DFT results

AgCuIn (No. 216) by r²SCAN → formation energy 0.1 eV/atom
K4H3Br (Pm-3m) by PET-OMAD-S (machine-learned potential) → formation energy -0.6 eV/atom